{"compound": "elementary step HCOOH* → COOH* + H* on CH2CHCHCH2-covered Ru(0001) with 2.0 preadsorbed CH2CHCHCH2 per nm²", "system": "cell cross-section 1.02 nm^2", "method": "rev-vdW-DF2", "carbon-hydrogen distance in the activated complex (bond being broken) [Å]": 1.43, "ν‡ (magnitude of the imaginary frequency, fixed slab) [cm-1]": 537, "net atomic Bader charges summed over the adsorbate in the transition state [e]": -0.64, "ZPE(TS) − ZPE(reactant state) [eV]": -0.12}